Relaxed structures from a DFT study of a Si vacancy near the interface of Al2O3 on 4H-SiC(0001)

They can include metastable forms and reference structures, such as a clean host or a free molecule. Learned potentials proposed many of the starting structures, and made any amorphous part.

A periodic cell (Al50C75H4O81Si74, charge +2), relaxed in r2SCAN:
284
Lattice="11.0974 0 0 -0.4268 11.0892 0 0.2194 0.2714 24.2736" pbc="T T T"
C 8.158 0.776 0.117
C 5.595 9.646 0.113
C 2.523 10.521 0.094
C 10.304 3.053 0.235
C 7.294 3.726 0.211
C 4.268 4.44 0.205
C 6.46 6.643 0.171
C 0.404 8.184 0.211
Si 3.849 9.166 0.173
C 0.027 0.07 0.308
C 5.163 1.513 0.303
C 8.645 8.891 0.274
C 2.201 2.34 0.377
C 1.263 5.201 0.391
C 9.438 5.955 0.426
C 3.41 7.428 0.574
Si 6.83 8.392 0.726
Si 6.468 0.254 0.784
Si 8.585 2.493 0.788
Si 5.599 3.255 0.847
Si 4.777 6.147 0.77
Si 0.867 9.881 0.839
Si 3.478 1.046 0.927
Si 0.445 1.82 0.884
Si 7.71 5.428 0.878
Si 1.618 6.975 0.873
Si 8.968 10.661 0.858
Si 2.624 4.042 1.021
Si 9.871 7.675 0.991
Si 10.671 4.707 1.061
C 6.463 0.289 2.716
C 8.585 2.495 2.729
C 4.774 6.406 2.728
C 6.648 8.361 2.723
C 3.492 0.961 2.792
C 0.492 1.767 2.784
C 5.584 3.288 2.758
C 7.712 5.448 2.778
C 1.713 6.926 2.791
C 9.808 7.683 2.85
C 0.978 9.868 2.751
C 8.988 10.605 2.763
C 2.641 4.018 2.865
C 10.698 4.71 2.893
C 5.141 7.967 2.907
C 4.111 8.936 2.989
Si 1.769 0.511 3.406
Si 9.848 1.264 3.396
Si 6.878 2.022 3.37
Si 3.917 2.736 3.427
Si 8.977 4.206 3.437
Si 6.008 5.035 3.395
Si 3.064 5.781 3.425
Si 8.054 7.179 3.399
Si 2.259 8.608 3.415
Si 10.306 9.401 3.407
Si 7.243 10.109 3.371
Si 4.393 10.798 3.393
Si 0.908 3.49 3.469
Si 0.002 6.448 3.471
C 1.759 0.524 5.301
C 9.852 1.271 5.298
C 6.867 2.017 5.283
C 3.898 2.739 5.315
C 0.908 3.494 5.342
C 8.988 4.228 5.327
C 6 5.022 5.301
C 3.056 5.756 5.32
C 0.034 6.454 5.347
C 8.091 7.196 5.304
C 2.215 8.644 5.319
C 10.303 9.412 5.301
C 7.263 10.114 5.284
C 4.336 10.843 5.303
Si 6.447 0.29 5.938
Si 3.46 1.009 5.939
Si 0.473 1.757 5.942
Si 8.569 2.5 5.943
Si 5.594 3.253 5.938
Si 9.845 7.7 5.943
Si 0.913 9.899 5.947
Si 9.006 10.633 5.928
Si 2.622 3.984 5.95
Si 10.706 4.717 5.961
Si 7.717 5.464 5.953
Si 4.736 6.206 6.016
Si 1.744 6.943 5.975
Si 6.877 8.429 6.011
Si 3.881 9.164 6.01
C 6.442 0.281 7.821
C 3.465 1.024 7.819
C 0.478 1.759 7.822
C 8.567 2.503 7.829
C 5.606 3.26 7.82
C 2.618 3.99 7.83
C 10.713 4.721 7.838
C 7.727 5.476 7.828
C 9.852 7.694 7.816
C 0.909 9.887 7.826
C 8.999 10.64 7.811
C 4.745 6.22 7.868
C 1.756 6.936 7.85
C 6.855 8.422 7.862
C 3.891 9.157 7.87
Si 8.139 0.776 8.466
Si 5.174 1.528 8.451
Si 2.188 2.26 8.46
Si 10.281 2.985 8.455
Si 7.31 3.762 8.482
Si 4.322 4.473 8.476
Si 1.324 5.207 8.481
Si 9.437 5.971 8.469
Si 6.462 6.689 8.515
Si 3.451 7.438 8.514
Si 0.467 8.164 8.474
Si 8.584 8.924 8.475
Si 5.591 9.662 8.521
Si 2.599 10.406 8.487
Si 10.72 11.119 8.45
C 5.175 1.54 10.32
C 10.271 2.974 10.333
C 9.455 5.99 10.334
C 8.573 8.929 10.347
C 10.727 11.106 10.33
C 8.118 0.769 10.361
C 2.196 2.269 10.363
C 7.319 3.786 10.392
C 4.326 4.477 10.363
C 1.328 5.194 10.379
C 6.464 6.693 10.388
C 3.454 7.437 10.401
C 0.482 8.153 10.363
C 5.581 9.646 10.418
C 2.607 10.413 10.383
Si 0.475 1.751 10.922
Si 8.555 2.494 10.923
Si 9.002 10.65 10.941
Si 6.404 0.29 11.022
Si 3.483 1.058 10.982
Si 5.62 3.255 10.957
Si 2.618 3.989 10.971
Si 10.69 4.714 10.963
Si 4.76 6.205 10.992
Si 1.745 6.906 10.997
Si 9.861 7.709 10.988
Si 6.878 8.414 11.045
Si 3.869 9.164 11.018
Si 0.903 9.874 10.977
Si 7.79 5.527 11.07
H 0.516 1.7 12.396
O 10.587 4.66 12.544
H 4.727 6.171 12.482
O 8.434 2.444 12.579
O 5.605 3.18 12.625
O 2.762 4 12.644
O 9.771 7.887 12.637
O 6.93 8.285 12.64
O 0.895 9.682 12.622
O 9.107 10.737 12.573
O 6.181 0.353 12.652
O 3.613 1.151 12.653
O 8.017 5.692 12.696
O 1.836 6.862 12.656
O 3.727 9.276 12.674
Al 3.998 2.891 13.589
Al 8.142 7.426 13.595
Al 4.246 10.885 13.558
Al 9.354 4.109 13.678
Al 2.057 8.49 13.696
Al 10.212 9.437 13.711
Al 9.589 1.04 13.795
Al 6.913 2.348 13.768
Al 2.558 5.43 13.938
O 10.339 2.624 14.145
O 10.504 11.118 14.468
O 7.975 1.026 14.623
O 5.098 1.885 14.643
O 7.737 3.763 14.609
O 8.756 8.899 14.637
O 3.943 4.402 14.72
O 2.884 7.097 14.746
O 2.756 10.183 14.706
O 0.536 8.782 14.803
O 2.049 1.684 14.917
Al 1.118 11.055 14.935
O 1.273 4.565 14.962
Al 0.719 2.812 15.068
O 9.759 5.243 15.057
O 5.151 10.506 15.238
O 7.634 6.836 15.265
Al 7.924 5.143 15.739
Al 6.72 11.202 15.826
Al 0.141 5.516 15.962
Al 8.201 8.404 16.242
Al 3.852 9.604 16.162
Al 4.744 1.322 16.282
Al 4.445 4.392 16.404
Al 2.876 7.158 16.505
O 10.966 2.382 16.636
Al 0.429 8.638 16.616
O 1 6.898 16.656
O 0.647 10.646 16.689
O 6.226 4.387 16.753
O 4.574 7.972 16.773
O 6.398 1.391 16.909
O 7.452 10.039 16.909
O 2.366 8.87 17.002
O 4.015 2.768 17.074
O 9.771 8.493 17.178
O 8.863 5.065 17.328
O 3.254 5.526 17.27
O 3.571 11.053 17.27
Al 0.248 0.937 17.551
O 0.318 4.707 17.601
Al 6.856 2.953 17.683
Al 10.013 3.57 17.722
O 7.348 7.487 17.731
O 8.533 2.587 18.018
Al 1.904 10.432 18.065
Al 5.658 7.786 18.158
O 1.832 1.148 18.387
Al 1.847 5.156 18.364
Al 8.683 6.489 18.365
Al 3.246 2.195 18.543
O 9.716 11.218 18.587
O 0.648 9.082 18.715
Al 7.164 10.296 18.692
O 5.554 9.512 18.783
Al 9.93 9.097 18.99
O 10.571 2.67 19.242
O 2.341 3.598 19.196
O 4.616 1.382 19.401
Al 9.137 1.466 19.38
O 6.23 3.469 19.353
O 5.391 6.409 19.41
O 9.865 7.253 19.436
Al 4.359 10.681 19.418
O 7.386 0.797 19.529
O 8.239 9.312 19.642
O 1.621 6.333 19.706
O 2.648 10.329 19.709
O 8.168 5.523 19.77
Al 1.676 8.146 19.846
Al 6.514 5.111 19.914
Al 0.96 2.872 20.084
O 3.43 8.151 20.224
Al 5.894 2.094 20.469
Al 9.421 6.272 20.93
Al 4.409 6.914 20.852
O 1.439 1.44 21.049
O 10.28 9.688 21.033
O 9.575 1.16 21.199
O 0.664 4.166 21.222
O 4.668 10.532 21.198
Al 8.536 9.174 21.437
Al 11.115 0.313 21.504
Al 1.457 5.788 21.477
O 1.469 8.763 21.535
Al 3.019 9.652 21.491
O 4.393 2.683 21.577
O 3.397 5.606 21.642
O 8.271 7.385 21.712
O 5.701 7.82 21.716
O 7.162 2.313 21.809
O 6.431 5.113 21.759
O 10.972 6.789 21.77
O 9.221 4.657 22.028
O 7.262 10.309 21.967
Al 2.941 1.597 22.05
Al 5.654 9.57 22.327
Al 8.212 0.9 22.363
Al 7.635 3.929 22.512
Al 6.843 6.767 22.5
Al -0.003 8.501 22.513
Al 3.946 4.161 22.613
Al 10.807 4.172 22.742
O 2.654 11.105 22.848
O 3.839 8.843 22.9
O 9.347 9.105 23.146
O 0.325 0.319 23.16
O 2.6 2.905 23.189
O 1.2 5.242 23.252
H 5.372 1.793 23.482
H 9.722 6.274 23.613

A periodic cell (Al50C75H4O81Si74, charge +3, net moment 1 μB), relaxed in r2SCAN:
284
Lattice="11.0974 0 0 -0.4268 11.0892 0 0.2194 0.2714 24.2736" pbc="T T T"
C 8.168 0.781 0.117
C 10.315 3.058 0.21
C 7.305 3.734 0.202
C 4.276 4.443 0.188
C 6.482 6.646 0.193
C 0.417 8.19 0.2
C 5.573 9.629 0.152
C 0.046 0.039 0.285
C 5.164 1.518 0.316
C 3.409 7.504 0.252
C 8.669 8.893 0.266
C 2.58 10.467 0.287
C 2.212 2.32 0.379
C 1.28 5.215 0.363
C 9.451 5.964 0.418
Si 4.734 6.201 0.686
Si 6.84 8.388 0.735
Si 6.474 0.27 0.785
Si 8.595 2.51 0.782
Si 5.605 3.272 0.839
Si 1.68 6.996 0.848
Si 0.45 1.833 0.87
Si 7.728 5.43 0.88
Si 3.929 9.181 0.855
Si 0.88 9.861 0.889
Si 8.968 10.683 0.875
Si 3.49 1.057 0.986
Si 2.631 4.049 0.998
Si 10.695 4.721 1.04
Si 9.906 7.677 0.989
C 6.46 0.304 2.715
C 8.59 2.505 2.721
C 4.785 6.455 2.732
C 6.635 8.353 2.75
C 3.492 0.996 2.833
C 0.488 1.768 2.769
C 5.587 3.308 2.751
C 2.644 4.036 2.848
C 7.725 5.452 2.774
C 1.714 6.944 2.765
C 9.813 7.692 2.845
C 4.066 9.009 2.796
C 0.952 9.88 2.781
C 8.98 10.61 2.764
C 10.707 4.719 2.875
C 5.169 7.93 2.876
Si 1.764 0.525 3.418
Si 9.847 1.277 3.396
Si 6.881 2.043 3.365
Si 3.92 2.767 3.435
Si 8.99 4.215 3.43
Si 6.018 5.053 3.38
Si 3.051 5.806 3.407
Si 8.072 7.173 3.399
Si 2.233 8.622 3.405
Si 10.297 9.407 3.419
Si 7.235 10.129 3.376
Si 4.386 10.837 3.407
Si 0.913 3.504 3.455
Si 0.018 6.458 3.46
C 1.756 0.536 5.304
C 9.853 1.28 5.293
C 6.868 2.029 5.275
C 3.899 2.755 5.315
C 0.909 3.501 5.33
C 8.992 4.236 5.317
C 6.001 5.034 5.285
C 3.056 5.763 5.304
C 0.035 6.461 5.335
C 8.096 7.204 5.296
C 2.225 8.651 5.302
C 10.3 9.419 5.303
C 7.266 10.125 5.278
C 4.34 10.848 5.298
Si 6.45 0.303 5.933
Si 3.459 1.023 5.936
Si 0.472 1.768 5.941
Si 8.57 2.512 5.937
Si 5.596 3.266 5.932
Si 2.62 3.993 5.946
Si 7.719 5.471 5.944
Si 9.849 7.705 5.939
Si 0.913 9.907 5.941
Si 9.009 10.643 5.927
Si 10.708 4.728 5.954
Si 4.731 6.2 6.005
Si 1.745 6.949 5.963
Si 6.886 8.439 5.999
Si 3.88 9.174 6.006
C 6.441 0.291 7.808
C 3.464 1.032 7.81
C 0.477 1.768 7.819
C 8.567 2.513 7.819
C 5.606 3.27 7.811
C 2.615 3.999 7.823
C 10.712 4.728 7.829
C 7.726 5.482 7.817
C 1.754 6.942 7.837
C 9.851 7.7 7.807
C 6.854 8.429 7.844
C 0.909 9.893 7.816
C 8.998 10.649 7.804
C 4.743 6.228 7.851
C 3.89 9.162 7.857
Si 5.172 1.538 8.443
Si 10.719 11.127 8.446
Si 8.137 0.787 8.457
Si 2.187 2.269 8.458
Si 10.278 2.995 8.452
Si 7.307 3.77 8.477
Si 4.318 4.48 8.47
Si 1.322 5.215 8.477
Si 9.433 5.98 8.461
Si 6.458 6.697 8.5
Si 3.447 7.442 8.502
Si 0.465 8.17 8.468
Si 8.581 8.931 8.465
Si 5.591 9.67 8.503
Si 2.597 10.415 8.479
C 8.116 0.778 10.343
C 5.173 1.547 10.306
C 10.268 2.979 10.327
C 9.449 5.998 10.324
C 8.568 8.935 10.332
C 10.726 11.11 10.323
C 2.197 2.274 10.359
C 7.314 3.794 10.383
C 4.322 4.483 10.353
C 1.324 5.199 10.372
C 6.459 6.699 10.368
C 3.45 7.437 10.381
C 0.477 8.156 10.351
C 5.581 9.652 10.386
C 2.606 10.416 10.368
Si 0.477 1.754 10.921
Si 8.553 2.498 10.923
Si 8.999 10.655 10.934
Si 6.407 0.293 11.006
Si 3.487 1.058 10.979
Si 5.616 3.259 10.958
Si 2.618 3.994 10.975
Si 10.688 4.718 10.96
Si 4.758 6.209 10.986
Si 1.743 6.91 10.996
Si 9.858 7.714 10.987
Si 6.874 8.42 11.029
Si 3.875 9.16 10.994
Si 0.904 9.872 10.973
Si 7.786 5.532 11.065
H 0.514 1.708 12.392
O 10.57 4.675 12.537
H 4.731 6.181 12.474
O 6.18 0.346 12.626
O 3.625 1.141 12.644
O 8.426 2.447 12.572
O 5.591 3.188 12.617
O 2.759 4.009 12.644
O 1.824 6.865 12.649
O 9.747 7.897 12.628
O 6.906 8.291 12.621
O 3.759 9.257 12.635
O 0.888 9.669 12.606
O 9.076 10.743 12.559
O 7.999 5.711 12.684
Al 4.253 10.833 13.509
Al 3.97 2.881 13.608
Al 8.116 7.44 13.586
Al 9.358 4.116 13.69
Al 2.001 8.484 13.709
Al 10.188 9.437 13.72
Al 9.579 1.051 13.779
Al 6.9 2.368 13.776
Al 2.555 5.434 13.954
O 10.338 2.632 14.135
O 10.523 11.137 14.402
O 7.969 1.034 14.614
O 5.136 1.93 14.644
O 7.739 3.776 14.602
O 8.701 8.928 14.623
O 2.714 10.168 14.613
O 3.931 4.398 14.738
O 2.881 7.1 14.739
O 2.079 1.753 14.847
O 0.467 8.73 14.786
Al 1.131 11.127 14.885
O 1.261 4.584 14.966
Al 0.717 2.84 15.058
O 9.76 5.249 15.062
O 5.163 10.455 15.146
O 7.619 6.835 15.251
Al 7.927 5.147 15.74
Al 6.696 11.179 15.782
Al 0.134 5.519 15.99
Al 3.832 9.625 16.081
Al 8.15 8.393 16.226
Al 4.756 1.389 16.268
Al 4.451 4.416 16.422
Al 2.853 7.176 16.5
O 10.975 2.4 16.629
Al 0.389 8.622 16.608
O 0.613 10.724 16.616
O 0.992 6.896 16.663
O 6.246 4.402 16.755
O 4.538 8.017 16.826
O 6.416 1.385 16.903
O 2.317 8.9 16.861
O 7.376 10.019 16.907
O 3.485 11.134 17.046
O 4.069 2.794 17.138
O 9.714 8.472 17.142
O 8.879 5.056 17.326
O 3.268 5.549 17.274
Al 0.246 0.969 17.582
O 0.342 4.713 17.642
Al 6.872 2.96 17.675
Al 10.044 3.573 17.745
O 7.304 7.453 17.725
Al 1.926 10.466 17.863
O 8.545 2.614 18.084
Al 5.639 7.787 18.195
O 1.853 1.129 18.413
Al 1.878 5.187 18.401
Al 8.649 6.473 18.358
Al 3.295 2.145 18.579
O 0.577 9.089 18.619
O 9.682 11.213 18.564
Al 7.118 10.324 18.679
Al 9.892 9.079 18.936
O 5.548 9.486 18.899
O 10.65 2.602 19.225
O 2.395 3.58 19.213
O 6.183 3.457 19.345
Al 9.164 1.462 19.395
O 9.825 7.25 19.416
O 2.688 10.017 19.365
O 4.606 1.203 19.484
O 5.369 6.458 19.504
O 7.374 0.818 19.573
O 8.195 9.318 19.605
Al 4.305 10.487 19.649
O 1.694 6.449 19.681
O 8.143 5.511 19.776
Al 1.78 8.424 19.813
Al 6.481 5.111 19.92
Al 1.033 2.827 20.098
Al 5.96 2.037 20.424
O 3.382 8.137 20.595
Al 9.443 6.289 20.907
Al 4.423 6.886 21.015
O 10.199 9.673 21.017
O 1.52 1.368 21.094
O 9.639 1.161 21.206
O 0.686 4.173 21.179
Al 1.508 5.812 21.409
Al 8.498 9.182 21.379
O 4.499 10.352 21.429
Al 11.169 0.251 21.471
O 1.365 9.104 21.506
O 4.454 2.57 21.61
O 3.427 5.481 21.607
O 11.024 6.839 21.741
O 8.287 7.4 21.704
O 7.219 2.336 21.796
O 6.44 5.14 21.775
O 5.71 7.879 21.858
O 9.251 4.693 22.022
Al 3.022 9.339 22.002
O 7.271 10.361 21.966
Al 3.039 1.447 22.108
Al 8.271 0.943 22.359
Al 5.747 9.608 22.442
Al 7.662 3.955 22.497
Al 6.883 6.777 22.524
Al -0.018 8.536 22.487
Al 3.957 4.075 22.596
Al 10.845 4.193 22.709
O 3.481 8.061 23.116
O 2.751 10.962 23.052
O 2.64 2.808 23.191
O 1.231 5.236 23.218
O 9.304 9.107 23.159
O -0.131 11.295 23.164
H 5.36 1.795 23.494
H 9.733 6.289 23.604

A periodic cell (Al50C75H4O81Si74, charge +2, net moment 2 μB), relaxed in r2SCAN:
284
Lattice="11.0974 0 0 -0.4268 11.0892 0 0.2194 0.2714 24.2736" pbc="T T T"
Si 3.827 9.091 0.041
C 8.147 0.766 0.126
C 5.582 9.64 0.09
C 2.525 10.498 0.056
C 10.291 3.037 0.23
C 7.287 3.724 0.218
C 4.269 4.438 0.225
C 6.459 6.648 0.181
C 0.418 8.151 0.208
C 0.03 0.007 0.276
C 5.157 1.508 0.305
C 8.682 8.874 0.252
C 2.195 2.317 0.373
C 1.258 5.185 0.407
C 9.436 5.943 0.434
C 3.401 7.395 0.529
Si 6.792 8.403 0.745
Si 6.439 0.232 0.789
Si 8.569 2.494 0.801
Si 4.744 6.173 0.8
Si 0.893 9.835 0.844
Si 3.477 1.015 0.919
Si 0.434 1.824 0.88
Si 5.59 3.252 0.857
Si 7.701 5.43 0.889
Si 1.668 6.955 0.888
Si 8.934 10.683 0.897
Si 2.624 4.028 1.028
Si 9.902 7.653 1.005
Si 10.674 4.698 1.072
C 6.458 0.271 2.721
C 8.579 2.481 2.736
C 6.668 8.351 2.719
C 3.493 0.938 2.788
C 0.485 1.737 2.773
C 5.584 3.276 2.768
C 7.713 5.436 2.788
C 4.793 6.385 2.766
C 1.7 6.9 2.807
C 0.985 9.845 2.752
C 8.985 10.589 2.771
C 2.638 3.998 2.871
C 10.694 4.689 2.9
C 9.815 7.666 2.857
C 5.139 7.934 2.932
C 4.123 8.902 3.033
Si 1.774 0.487 3.405
Si 9.842 1.255 3.406
Si 6.87 2.006 3.377
Si 3.918 2.718 3.43
Si 8.973 4.195 3.446
Si 6.007 5.029 3.413
Si 3.067 5.769 3.432
Si 8.057 7.169 3.405
Si 2.267 8.572 3.423
Si 10.313 9.38 3.412
Si 7.232 10.088 3.382
Si 4.391 10.768 3.401
Si 0.909 3.474 3.47
Si 0.012 6.429 3.487
C 1.757 0.508 5.301
C 9.851 1.255 5.303
C 6.865 2 5.29
C 3.897 2.721 5.319
C 0.906 3.474 5.344
C 8.986 4.211 5.334
C 6.003 5.002 5.316
C 3.056 5.738 5.331
C 8.09 7.181 5.311
C 2.212 8.627 5.33
C 10.302 9.396 5.305
C 7.26 10.098 5.292
C 4.334 10.828 5.311
C 0.027 6.434 5.36
Si 6.444 0.275 5.945
Si 3.46 0.994 5.944
Si 0.473 1.74 5.946
Si 8.566 2.485 5.949
Si 5.594 3.238 5.945
Si 9.003 10.615 5.934
Si 2.622 3.968 5.954
Si 10.703 4.701 5.968
Si 7.716 5.449 5.961
Si 4.737 6.189 6.024
Si 1.742 6.925 5.981
Si 9.841 7.682 5.951
Si 6.866 8.409 6.017
Si 3.882 9.146 6.015
Si 0.913 9.881 5.952
C 6.44 0.266 7.828
C 3.463 1.01 7.824
C 0.476 1.745 7.827
C 8.566 2.488 7.835
C 5.605 3.244 7.827
C 2.616 3.975 7.834
C 10.712 4.705 7.845
C 7.728 5.462 7.837
C 9.851 7.681 7.824
C 0.907 9.874 7.831
C 8.998 10.626 7.816
C 4.744 6.206 7.877
C 1.754 6.921 7.858
C 6.854 8.408 7.87
C 3.889 9.143 7.876
Si 8.137 0.762 8.471
Si 5.172 1.514 8.457
Si 2.187 2.246 8.464
Si 10.28 2.971 8.461
Si 7.31 3.749 8.486
Si 4.32 4.459 8.479
Si 1.324 5.193 8.485
Si 9.437 5.958 8.474
Si 6.461 6.675 8.523
Si 3.45 7.424 8.52
Si 0.466 8.151 8.479
Si 8.581 8.91 8.481
Si 5.589 9.646 8.527
Si 2.599 10.393 8.491
Si 10.718 11.105 8.454
C 5.174 1.528 10.325
C 10.27 2.963 10.34
C 9.456 5.98 10.34
C 10.724 11.095 10.333
C 8.116 0.758 10.366
C 2.194 2.257 10.368
C 7.319 3.775 10.395
C 4.324 4.465 10.366
C 1.327 5.183 10.382
C 6.464 6.68 10.397
C 3.453 7.425 10.407
C 0.482 8.143 10.368
C 8.572 8.918 10.353
C 5.579 9.633 10.425
C 2.607 10.403 10.388
Si 0.474 1.739 10.927
Si 8.553 2.483 10.928
Si 9 10.64 10.945
Si 6.402 0.277 11.027
Si 3.482 1.049 10.987
Si 5.621 3.245 10.956
Si 2.617 3.978 10.973
Si 10.691 4.705 10.968
Si 4.759 6.193 10.997
Si 1.744 6.895 10.999
Si 9.861 7.699 10.993
Si 3.867 9.152 11.023
Si 0.902 9.865 10.977
Si 7.792 5.516 11.076
Si 6.877 8.403 11.052
H 0.513 1.687 12.401
O 10.593 4.661 12.55
H 4.723 6.158 12.487
O 8.43 2.438 12.583
O 5.608 3.18 12.624
O 2.759 3.995 12.646
O 9.773 7.882 12.642
O 6.93 8.273 12.647
O 0.893 9.681 12.624
O 9.106 10.734 12.578
O 6.175 0.333 12.655
O 3.615 1.148 12.659
O 8.028 5.679 12.703
O 1.835 6.854 12.66
O 3.717 9.266 12.682
Al 4.002 2.901 13.587
Al 8.148 7.424 13.601
Al 4.242 10.879 13.557
Al 9.35 4.126 13.68
Al 2.058 8.491 13.692
Al 10.212 9.444 13.708
Al 9.585 1.05 13.792
Al 6.913 2.363 13.778
Al 2.559 5.44 13.932
O 10.333 2.635 14.146
O 10.502 11.127 14.469
O 7.972 1.037 14.626
O 5.109 1.907 14.644
O 7.736 3.775 14.616
O 8.763 8.899 14.639
O 3.95 4.423 14.708
O 2.882 7.109 14.747
O 2.759 10.201 14.712
O 0.539 8.789 14.801
O 2.045 1.696 14.914
Al 1.118 11.068 14.928
O 1.275 4.578 14.961
Al 0.716 2.826 15.062
O 9.759 5.251 15.069
O 5.149 10.523 15.246
O 7.634 6.842 15.272
Al 7.919 5.149 15.751
Al 6.719 11.219 15.831
Al 0.145 5.531 15.959
Al 8.204 8.415 16.244
Al 3.854 9.615 16.164
Al 4.745 1.339 16.276
Al 4.444 4.409 16.393
Al 2.88 7.172 16.506
O 10.965 2.398 16.635
Al 0.436 8.651 16.607
O 1.004 6.911 16.664
O 0.649 10.659 16.687
O 6.22 4.392 16.762
O 4.573 7.985 16.769
O 6.392 1.403 16.918
O 7.469 10.058 16.902
O 3.985 2.786 17.036
O 2.364 8.888 17.001
O 9.781 8.512 17.178
O 8.852 5.08 17.342
O 3.252 5.538 17.267
O 3.59 11.062 17.291
Al 0.245 0.951 17.539
O 0.312 4.723 17.596
Al 6.852 2.963 17.704
Al 10.007 3.587 17.716
O 7.345 7.51 17.734
O 8.534 2.595 18
Al 1.898 10.449 18.067
Al 5.651 7.807 18.162
O 1.82 1.174 18.384
Al 1.84 5.175 18.357
Al 8.67 6.504 18.376
Al 3.225 2.239 18.514
O 9.733 11.235 18.601
O 0.66 9.103 18.731
Al 7.175 10.309 18.682
O 5.559 9.544 18.76
Al 9.938 9.1 18.98
O 10.555 2.7 19.247
O 2.324 3.62 19.195
O 4.612 1.472 19.345
Al 4.373 10.774 19.322
Al 9.135 1.487 19.373
O 6.253 3.482 19.38
O 5.383 6.425 19.407
O 9.871 7.263 19.436
O 7.407 0.808 19.511
O 8.248 9.319 19.63
O 1.618 6.331 19.713
O 2.667 10.42 19.695
O 8.155 5.563 19.793
Al 1.67 8.13 19.844
Al 6.502 5.131 19.931
Al 0.947 2.889 20.083
O 3.434 8.191 20.134
Al 5.87 2.094 20.489
Al 4.402 6.979 20.843
Al 9.429 6.29 20.939
O 1.41 1.461 21.08
O 10.276 9.686 21.051
O 4.725 10.718 21.11
O 9.582 1.181 21.207
O 0.663 4.176 21.228
Al 8.529 9.188 21.416
Al 3.024 9.763 21.395
Al 11.109 0.316 21.478
Al 1.472 5.789 21.49
O 1.496 8.809 21.508
O 4.385 2.721 21.579
O 3.402 5.652 21.65
O 8.303 7.412 21.749
O 5.743 7.862 21.659
O 7.16 2.328 21.818
O 6.429 5.14 21.776
O 10.996 6.811 21.762
O 7.279 10.334 21.95
Al 2.948 1.641 22.044
O 9.223 4.677 22.034
Al 5.635 9.646 22.251
Al 8.209 0.92 22.362
Al 7.629 3.95 22.519
Al 6.837 6.805 22.506
Al 0.049 8.505 22.504
Al 3.957 4.204 22.627
Al 10.805 4.185 22.747
O 3.92 9.005 22.704
O 2.593 11.149 22.829
O 2.592 2.926 23.197
O 9.33 9.119 23.178
O -0.188 11.259 23.171
O 1.192 5.244 23.26
H 5.373 1.789 23.484
H 9.72 6.271 23.622
